YPt5As (yttrium platinum arsenide) (space group P4/mmm), (001) face, sites: 1 by RPA, on RPBE's structures → adsorption energy ΔE_ads of O at the random-phase approximation (RPA) level 1.89 eV